Computed values

* Sc2InAl2N5 [C2/m]: PET-OMAD-S (machine-learned potential) Voigt–Reuss–Hill shear modulus 139.0 GPa, VRH-averaged elastic modulus E 339.5 GPa, isotropic Poisson ratio (VRH) 0.221, polycrystalline longitudinal elastic wave velocity vl 8.574 km/s, polycrystalline transverse sound velocity 5.131 km/s, ΘD (elastic) 775.9 K
* SrCaNCl [R3m]: PET-MAD-S 1.6 (machine-learned potential) Voigt–Reuss–Hill shear modulus 38.29 GPa, VRH-averaged elastic modulus E 93.25 GPa, C11 112.0 GPa, C12 32.06 GPa, C13 25.96 GPa, C33 104.4 GPa
* Hg3ZnSeTe3 [Pm, monoclinic]: MACE-MPA-0 (machine-learned potential) Voigt–Reuss–Hill shear modulus 14.90 GPa, VRH-averaged elastic modulus E 39.44 GPa, isotropic Poisson ratio (VRH) 0.324, polycrystalline longitudinal elastic wave velocity vl 2.865 km/s, polycrystalline transverse sound velocity 1.462 km/s, ΘD (elastic) 151.1 K
* Ti4MoPd3 [P4/mmm, tetragonal]: PET-MAD-S 1.6 (machine-learned potential) Voigt–Reuss–Hill shear modulus 33.98 GPa, VRH-averaged elastic modulus E 94.77 GPa, C11 172.9 GPa, C12 154.2 GPa, C13 125.3 GPa, C33 192.9 GPa
* SrCaAgBi [F-43m]: PBEsol Voigt–Reuss–Hill shear modulus 22.98 GPa, VRH-averaged elastic modulus E 57.56 GPa, C11 72.73 GPa, C12 21.76 GPa, C44 21.45 GPa, isotropic Poisson ratio (VRH) 0.252
* RhCu2In [P4/mmm, tetragonal]: SevenNet-l3i5 (machine-learned potential) Voigt–Reuss–Hill shear modulus 36.95 GPa, VRH-averaged elastic modulus E 101.3 GPa, C11 161.1 GPa, C12 131.3 GPa, C13 111.8 GPa, C33 146.4 GPa
* LaTiGaGe2 [I-4m2, tetragonal]: PET-OMat-S (machine-learned potential) Voigt–Reuss–Hill shear modulus 36.88 GPa, VRH-averaged elastic modulus E 95.22 GPa, C11 124.6 GPa, C12 66.90 GPa, C13 48.55 GPa, C33 110.7 GPa
* Ga4P2AsSb [I-42m, tetragonal]: GFN1-xTB (tight binding) Voigt–Reuss–Hill shear modulus 31.50 GPa, VRH-averaged elastic modulus E 80.96 GPa, C11 92.56 GPa, C12 49.36 GPa, C13 47.62 GPa, C33 90.95 GPa
* CsCl-type CsI [Pm-3m], at 1 GPa: LDA Voigt–Reuss–Hill shear modulus 12.25 GPa, VRH-averaged elastic modulus E 31.00 GPa, C11 35.09 GPa, C12 15.52 GPa, C44 14.23 GPa; vs observed: CsI (CsCl type, Pm-3m) at ambient pressure: shear modulus 7.24 GPa (298 K, Hill average of measured single-crystal constants, ultrasonic pulse); CsI (Pm-3m) at ambient pressure: C11 24.5 GPa (single crystal, 293 K, ultrasonic), C12 6.7 GPa (single crystal, 298 K, adiabatic), C44 6.2 GPa (single crystal, 293 K, ultrasonic); CsI (cubic, Pm-3m) at ambient pressure: Young's modulus 18 GPa (293 K, polycrystal average from single-crystal data)
* α-KHF2 [I4/mcm]: PBEsol Voigt–Reuss–Hill shear modulus 15.03 GPa, VRH-averaged elastic modulus E 38.48 GPa, C11 52.47 GPa, C12 25.29 GPa, C13 15.08 GPa
* ZnIn4P4Se [R3m, rhombohedral]: MACE-MPA-0 (machine-learned potential) Voigt–Reuss–Hill shear modulus 26.41 GPa, VRH-averaged elastic modulus E 69.64 GPa, C11 106.2 GPa, C12 46.06 GPa, C13 38.12 GPa, C33 117.7 GPa
* Y3LuGaB3 [Cm, monoclinic]: MACE-MPA-0 (machine-learned potential) Voigt–Reuss–Hill shear modulus 34.93 GPa, VRH-averaged elastic modulus E 87.19 GPa, highest zone-center phonon frequency of the computed cell 645.5 cm⁻¹, isotropic Poisson ratio (VRH) 0.248, polycrystalline longitudinal elastic wave velocity vl 4.149 km/s, polycrystalline transverse sound velocity 2.401 km/s